At the r²SCAN level, Zr2MoGa2 (space group P4/mbm) shows an unscreened intraband plasma energy of 4.00 eV, a minimum unscreened plasma energy over polarizations of 3.58 eV, a lowest plasmon frequency of 17.57 eV, a solar absorptivity of the opaque material of 47 %, a visible light transmittance of a 10 nm film of 23 % and a width of the photon-energy range with hyperbolic dispersion of 0.00 eV.
At the r²SCAN level, Zr₂ScSb₂ (space group P4/mbm, No. 127) shows an unscreened intraband plasma energy of 1.81 eV, a minimum unscreened plasma energy over polarizations of 1.35 eV, a lowest plasmon frequency of 16.69 eV, a solar absorptivity of the opaque material of 48 %, a visible light transmittance of a 10 nm film of 28 % and a width of the photon-energy range with hyperbolic dispersion of 0.00 eV.
According to r²SCAN, Ga₅Ag₁₂Sr₂ (space group R3̄m, No. 166) has an unscreened intraband plasma energy of 4.07 eV, a minimum unscreened plasma energy over polarizations of 3.91 eV, a lowest plasmon frequency of 9.21 eV, a −ε′/ε″ (633 nm) of 1.3, a solar absorptivity of the opaque material of 25 % and a visible light transmittance of a 10 nm film of 31 %.
At the r²SCAN level, CuSc₈C₄ (space group I4/m, No. 87) shows an unscreened intraband plasma energy of 1.77 eV, a minimum unscreened plasma energy over polarizations of 0.93 eV, a lowest plasmon frequency of 12.32 eV, a solar absorptivity of the opaque material of 56 %, a visible light transmittance of a 10 nm film of 43 % and a width of the photon-energy range with hyperbolic dispersion of 0.00 eV.
According to r²SCAN, Ti3Al (space group P63/mmc) has an unscreened intraband plasma energy of 2.23 eV, a minimum unscreened plasma energy over polarizations of 1.65 eV, a lowest plasmon frequency of 6.02 eV, a solar absorptivity of the opaque material of 41 %, a visible light transmittance of a 10 nm film of 19 % and a width of the photon-energy range with hyperbolic dispersion of 0.00 eV.
At the r²SCAN level, YLa₃ (space group I4/mmm, No. 139) shows an unscreened intraband plasma energy of 3.82 eV, a minimum unscreened plasma energy over polarizations of 3.76 eV, a lowest plasmon frequency of 7.12 eV, a −ε′/ε″ (633 nm) of 0.58, a solar absorptivity of the opaque material of 29 % and a visible light transmittance of a 10 nm film of 22 %.
According to r²SCAN, InPd₅Y₁₂ (space group Immm, No. 71) has an unscreened intraband plasma energy of 1.64 eV, a minimum unscreened plasma energy over polarizations of 1.50 eV, a lowest plasmon frequency of 11.86 eV, a −ε′/ε″ (633 nm) of 0.22, a solar absorptivity of the opaque material of 42 % and a visible light transmittance of a 10 nm film of 29 %.
At the r²SCAN level, PdMg₂Si (space group P6₃/mmc, No. 194) shows an unscreened intraband plasma energy of 5.02 eV, a minimum unscreened plasma energy over polarizations of 3.01 eV, a lowest plasmon frequency of 14.95 eV, a solar absorptivity of the opaque material of 46 %, a visible light transmittance of a 10 nm film of 25 % and a width of the photon-energy range with hyperbolic dispersion of 0.23 eV.
According to r²SCAN, Ca3Mg4Pt4 (space group Immm) has an unscreened intraband plasma energy of 3.72 eV, a minimum unscreened plasma energy over polarizations of 2.96 eV, a lowest plasmon frequency of 8.73 eV, a −ε′/ε″ (633 nm) of 0.55, a solar absorptivity of the opaque material of 38 % and a visible light transmittance of a 10 nm film of 33 %.
At the r²SCAN level, NbTa₁₅ (space group Cmmm, No. 65) shows an unscreened intraband plasma energy of 7.77 eV, a minimum unscreened plasma energy over polarizations of 7.33 eV, a lowest plasmon frequency of 21.74 eV, a −ε′/ε″ (633 nm) of 0.69, a solar absorptivity of the opaque material of 32 % and a visible light transmittance of a 10 nm film of 46 %.
According to r²SCAN, VTiC (space group I4̄2d, No. 122) has an unscreened intraband plasma energy of 2.85 eV, a minimum unscreened plasma energy over polarizations of 2.51 eV, a lowest plasmon frequency of 15.77 eV, a solar absorptivity of the opaque material of 45 %, a visible light transmittance of a 10 nm film of 24 % and a width of the photon-energy range with hyperbolic dispersion of 0.00 eV.
At the r2SCAN+rVV10 level, Ba₄Sb₃ (space group I4̄3d, No. 220) shows an unscreened intraband plasma energy of 1.48 eV, a lowest plasmon frequency of 9.85 eV, a solar absorptivity of the opaque material of 70 %, a visible light transmittance of a 10 nm film of 43 % and an absorptive part ε_2 of the interband dielectric function averaged from 800 to 2500 nm of 6.1.
According to r²SCAN, SrNi2GeP (space group I4mm) has an unscreened intraband plasma energy of 4.79 eV, a minimum unscreened plasma energy over polarizations of 4.62 eV, a lowest plasmon frequency of 15.59 eV, a −ε′/ε″ (633 nm) of 0.43, a solar absorptivity of the opaque material of 45 % and a visible light transmittance of a 10 nm film of 41 %.
At the r²SCAN level, PbPdCa (space group Pnma, No. 62) shows an unscreened intraband plasma energy of 3.78 eV, a minimum unscreened plasma energy over polarizations of 3.45 eV, a lowest plasmon frequency of 11.01 eV, a −ε′/ε″ (633 nm) of 0.17, a solar absorptivity of the opaque material of 42 % and a visible light transmittance of a 10 nm film of 34 %.
According to r²SCAN, CuCoTiHf (space group F4̄3m, No. 216) has an unscreened intraband plasma energy of 4.02 eV, a lowest plasmon frequency of 14.69 eV, a solar absorptivity of the opaque material of 45 %, a visible light transmittance of a 10 nm film of 36 % and an absorptive part ε_2 of the interband dielectric function averaged from 800 to 2500 nm of 39.
At the r²SCAN level, Pd₄La₂Ge₃Sb (space group P4̄m2, No. 115) shows an unscreened intraband plasma energy of 4.29 eV, a minimum unscreened plasma energy over polarizations of 2.94 eV, a lowest plasmon frequency of 12.51 eV, a −ε′/ε″ (633 nm) of 0.14, a solar absorptivity of the opaque material of 42 % and a visible light transmittance of a 10 nm film of 34 %.
At the r²SCAN level, Mg₇Ca₂Ba₃ (space group R3̄m, No. 166) shows an unscreened intraband plasma energy of 2.65 eV, a minimum unscreened plasma energy over polarizations of 2.50 eV, a lowest plasmon frequency of 8.79 eV, a −ε′/ε″ (633 nm) of 0.76, a solar absorptivity of the opaque material of 32 % and a visible light transmittance of a 10 nm film of 41 %.
According to r²SCAN, ZnIrNb (space group Cmcm, No. 63) has an unscreened intraband plasma energy of 4.45 eV, a minimum unscreened plasma energy over polarizations of 4.29 eV, a lowest plasmon frequency of 16.10 eV, a solar absorptivity of the opaque material of 45 %, a visible light transmittance of a 10 nm film of 22 % and a width of the photon-energy range with hyperbolic dispersion of 0.00 eV.
At the r²SCAN level, Ga₆Mg₂La (space group P6/mmm, No. 191) shows an unscreened intraband plasma energy of 3.94 eV, a minimum unscreened plasma energy over polarizations of 3.21 eV, a lowest plasmon frequency of 13.43 eV, a solar absorptivity of the opaque material of 41 %, a visible light transmittance of a 10 nm film of 14 % and a width of the photon-energy range with hyperbolic dispersion of 0.00 eV.
According to r2SCAN+U, VTa₃Sr₄O₁₂ (space group Im3̄m, No. 229) has an unscreened intraband plasma energy of 2.27 eV, a lowest plasmon frequency of 0.82 eV, a width of the transparent window on the high-energy side of the plasmon of 0.42 eV, a −ε′/ε″ (633 nm) of 0.62, a solar absorptivity of the opaque material of 69 % and a visible light transmittance of a 10 nm film of 84 %.
At the r²SCAN level, ScO (space group Pmmn, No. 59) shows an unscreened intraband plasma energy of 2.30 eV, a minimum unscreened plasma energy over polarizations of 1.54 eV, a lowest plasmon frequency of 9.49 eV, a threshold photon energy ħω_ib for interband absorption of 0.53 eV, a −ε′/ε″ (633 nm) of 0.08 and a solar absorptivity of the opaque material of 68 %.
According to r2SCAN+rVV10, AgTlFr₂I₆ (space group Fm3̄m, No. 225) has an unscreened intraband plasma energy of 1.66 eV, a lowest plasmon frequency of 13.02 eV, a solar absorptivity of the opaque material of 79 %, a visible light transmittance of a 10 nm film of 82 % and an absorptive part ε_2 of the interband dielectric function averaged from 800 to 2500 nm of 6.4.
According to r²SCAN, Mn₄NbTa₃ (space group Pmmm, No. 47) has an unscreened intraband plasma energy of 4.71 eV, a lowest plasmon frequency of 22.22 eV, a solar absorptivity of the opaque material of 43 %, a visible light transmittance of a 10 nm film of 10 %, a width of the photon-energy range with hyperbolic dispersion of 0.00 eV and an absorptive part ε_2 of the interband dielectric function averaged from 800 to 2500 nm of 11.
According to r²SCAN, In₃Au₃Y₂Ca (space group Amm2, No. 38) has an unscreened intraband plasma energy of 3.80 eV, a minimum unscreened plasma energy over polarizations of 2.68 eV, a lowest plasmon frequency of 11.97 eV, a −ε′/ε″ (633 nm) of 0.09, a solar absorptivity of the opaque material of 41 % and a visible light transmittance of a 10 nm film of 25 %.